Simulation summary

rhombohedral hafnium palladium telluride HfPd₂Te₆ (R3̄, no. 148)
functional: DFT (PBEsol)
average DOS within approximately ±0.4 eV of the Fermi level: 0.554 states/eV per atom
arithmetic mean of the Voigt and Reuss shear moduli: 10.91 GPa
VRH Young's modulus: 30.19 GPa
ω_max(Γ) of the simulation cell: 174.1 1/cm
Poisson's ratio from the Hill-averaged bulk and shear moduli: 0.384
longitudinal sound speed in the polycrystalline material: 2.656 km s⁻¹

orthorhombic CuZnPt₂Ba₄Sb₄ (Imm2, no. 44), -3% uniaxial strain along [001]
functional: r2SCAN meta-GGA
average DOS within approximately ±0.4 eV of the Fermi level: 0.229 states/eV per atom
strain energy: 7.982 meV/atom
uniaxial normal stress (compression negative): -2.881 GPa

orthorhombic TaW₃Ni₂ intermetallic (Fmm2, no. 42)
functional: r2SCAN meta-GGA
average DOS within approximately ±0.4 eV of the Fermi level: 0.829 states/eV per atom
ω_max(Γ) of the simulation cell: 356.4 1/cm
mixing energy relative to W₂Ni and Ta₂Ni in the I4/mcm structure: -11.04 meV/atom

Ti3Te5Se (P31m)
functional: HSE06+D3(BJ)
average DOS within approximately ±0.4 eV of the Fermi level: 0.299 states/eV per atom
arithmetic mean of the Voigt and Reuss shear moduli: 33.02 GPa
VRH Young's modulus: 78.86 GPa
ω_max(Γ) of the simulation cell: 313.5 1/cm
mixing energy relative to TiTe₂ and TiSe₂ in the P3̄m1 structure: 8.717 meV/atom
Poisson's ratio from the Hill-averaged bulk and shear moduli: 0.194

tetragonal Cu₂Co₂PtNi intermetallic (P4/mmm, no. 123)
functional: SOGGA11
average DOS within approximately ±0.4 eV of the Fermi level: 1.350 states/eV per atom
spin polarisation in the vicinity of the Fermi level: -55.65 %
largest on-site spin moment: 1.743 Bohr magnetons

orthorhombic GaScSe₂Te (Imm2, no. 44)
functional: BEEF-vdW
average DOS within approximately ±0.4 eV of the Fermi level: 0.375 states/eV per atom
mixing energy relative to Sc₂Se₂Te and Ga₂Se₂Te in the Immm structure: 71.09 meV/atom

orthorhombic Rh₅Sn intermetallic (Cmmm, no. 65)
functional: WC
average DOS within approximately ±0.4 eV of the Fermi level: 1.205 states/eV per atom

orthorhombic W₃Mo₆Mn₂Cr intermetallic (Imm2, no. 44)
functional: DFT (PBEsol)
average DOS within approximately ±0.4 eV of the Fermi level: 0.910 states/eV per atom
ω_max(Γ) of the simulation cell: 276.7 1/cm
mixing energy relative to WMo₂Cr and WMo₂Mn in the F4̄3m structure: -2.518 meV/atom

monoclinic Ga₂SbSe (C2/m, no. 12)
functional: vdW-DF-cx
average DOS within approximately ±0.4 eV of the Fermi level: 0.378 states/eV per atom

monoclinic Sr₂AgAuBi₂ intermetallic (Cm, no. 8)
functional: DFT (PBEsol)
average DOS within approximately ±0.4 eV of the Fermi level: 0.098 states/eV per atom
mixing energy relative to SrAuBi and SrAgBi in the P63mc structure: 0.655 meV/atom

tetragonal zirconium molybdenum nitride ZrMo₂N₃ (P4/nmm, no. 129)
functional: r2SCAN+SOC
average DOS within approximately ±0.4 eV of the Fermi level: 0.516 states/eV per atom

triclinic HfVTa₄Nb₄ intermetallic (P1̄, no. 2)
functional: optPBE-vdW
average DOS within approximately ±0.4 eV of the Fermi level: 1.457 states/eV per atom